Simulation summary

When an oxygen divacancy (VO–VO) in ferroelectric orthorhombic HfO2 (most stable geometry for each charge state) is calculated with DFT-HSE06 (remark: the pair may not be bound; the supercell may bias an open shell's anisotropy; a doubtful electronic state; not checked against measurements), the ε(+2/+1) − E_VBM at ΔV/V = -1.5% (hydrostatic) is 3.695 eV, the ε(+2/+1) − E_VBM at ΔV/V = +1.5% (hydrostatic) is 3.781 eV, the (+2/+1) charge transition level above the VBM at +2% biaxial strain in the (001) plane is 3.835 eV, the CTL (+2/+1) referenced to the valence band edge at -1% strain, uniaxial loading along [100] is 3.721 eV and the CTL (+2/+1) referenced to the valence band edge at +1% strain, uniaxial loading along [100] is 3.756 eV.
When C on O's site next to Si on Hf's site in HfZrO4 (space group Pc) (an ordered alloy, in its lowest form at each charge) is calculated with DFT-HSE06 (remark: the supercell may bias an open shell's anisotropy; its two charges lie on unlike sites or axes; a charge isn't stable at this strain; not checked against measurements), the ε(+2/+1) − E_VBM at ΔV/V = -1.5% (hydrostatic) is 3.579 eV and the (+2/+1) charge transition level above the VBM at -2% biaxial strain in the (001) plane is 3.771 eV.
We ran DFT-HSE06 on the vacancy-oxygen pair (VN–ON) in wurtzite GaN (space group P63mc, no. 186) (most stable geometry for each charge state) (remark: the pair may not be bound; its two charges lie on unlike sites or axes; not checked against measurements) and found that its ε(+2/+1) − E_VBM at ΔV/V = -1.5% (hydrostatic) is 2.455 eV, its ε(+2/+1) − E_VBM at ΔV/V = +1.5% (hydrostatic) is 2.506 eV, its (+2/+1) charge transition level above the VBM at -2% biaxial strain in the (001) plane is 2.254 eV, its (+2/+1) charge transition level above the VBM at +2% biaxial strain in the (001) plane is 2.444 eV, its CTL (+2/+1) from the valence band edge at -1% strain, [100] uniaxial loading, most favourable orientation is 2.398 eV and its CTL (+2/+1) from the valence band edge at +1% strain, [100] uniaxial loading, most favourable orientation is 2.460 eV.
We ran DFT-HSE06 on an indium monovacancy (VIn) in InGaZnO4 (space group P2/m, no. 10) (chemically ordered cations, lowest-energy relaxed structure in each charge state) (remark: the supercell may bias an open shell's anisotropy; not checked against measurements) and found that its ε(-2/-3) − E_VBM at ΔV/V = -1.5% (hydrostatic) is 1.490 eV, its ε(-2/-3) − E_VBM at ΔV/V = +1.5% (hydrostatic) is 1.500 eV, its (-2/-3) charge transition level above the VBM at +2% biaxial strain in the (001) plane is 1.434 eV, its CTL (-2/-3) referenced to the valence band edge at -1% strain, uniaxial loading along [100] is 1.509 eV and its CTL (-2/-3) referenced to the valence band edge at +1% strain, uniaxial loading along [100] is 1.481 eV.
When P on Si's site next to interstitial O in 4H-SiC (space group P63mc) (in its lowest form at each charge) is calculated with DFT-HSE06 (remark: not checked against measurements), the ε(+1/-1) − E_VBM at ΔV/V = -1.5% (hydrostatic) is 2.271 eV, the ε(+1/-1) − E_VBM at ΔV/V = +1.5% (hydrostatic) is 2.272 eV, the (+1/-1) charge transition level above the VBM at -2% biaxial strain in the (001) plane is 2.387 eV, the (+1/-1) charge transition level above the VBM at +2% biaxial strain in the (001) plane is 1.998 eV, the CTL (+1/-1) from the valence band edge at -1% strain, [100] uniaxial loading, most favourable orientation is 2.250 eV and the CTL (+1/-1) from the valence band edge at +1% strain, [100] uniaxial loading, most favourable orientation is 2.207 eV.
When the oxygen-magnesium pair (ON–MgAl) in wurtzite AlN (most stable geometry for each charge state) is calculated with DFT-HSE06 (remark: not checked against measurements), the ε(+1/0) − E_VBM at ΔV/V = -1.5% (hydrostatic) is 0.094 eV, the ε(+1/0) − E_VBM at ΔV/V = +1.5% (hydrostatic) is 0.123 eV, the (+1/0) charge transition level above the VBM at -2% biaxial strain in the (001) plane is 0.151 eV, the (+1/0) charge transition level above the VBM at +2% biaxial strain in the (001) plane is 0.053 eV, the CTL (+1/0) from the valence band edge at -1% strain, [100] uniaxial loading, most favourable orientation is 0.119 eV and the CTL (+1/0) from the valence band edge at +1% strain, [100] uniaxial loading, most favourable orientation is 0.096 eV.
We ran DFT-HSE06 on oxygen on a lattice site (OSi) in diamond cubic Si (most stable geometry for each charge state) and found that its ε(0/-1) − E_VBM at ΔV/V = -1.5% (hydrostatic) is 0.943 eV, its ε(0/-1) − E_VBM at ΔV/V = +1.5% (hydrostatic) is 0.871 eV, its defect level (0/-1) above Ev with +2% biaxial strain in the (001) plane, in the energetically preferred orientation is 0.741 eV, its CTL (0/-1) from the valence band edge at -1% strain, [110] uniaxial loading, most favourable orientation is 0.844 eV and its CTL (0/-1) from the valence band edge at +1% strain, [110] uniaxial loading, most favourable orientation is 0.866 eV.
When the nitrogen-fluorine pair (NO–FO) in β-Ga2O3 (space group C2/m, no. 12) (most stable geometry for each charge state) is calculated with DFT-HSE06 (remark: the pair may not be bound; the supercell may bias an open shell's anisotropy; not checked against measurements), the ε(+2/+1) − E_VBM at ΔV/V = -1.5% (hydrostatic) is 1.187 eV, the ε(+2/+1) − E_VBM at ΔV/V = +1.5% (hydrostatic) is 1.246 eV, the (+2/+1) charge transition level above the VBM at -2% biaxial strain in the (001) plane is 0.912 eV, the (+2/+1) charge transition level above the VBM at +2% biaxial strain in the (001) plane is 1.391 eV, the CTL (+2/+1) referenced to the valence band edge at -1% strain, uniaxial loading along [100] is 1.121 eV and the CTL (+2/+1) referenced to the valence band edge at +1% strain, uniaxial loading along [100] is 1.307 eV.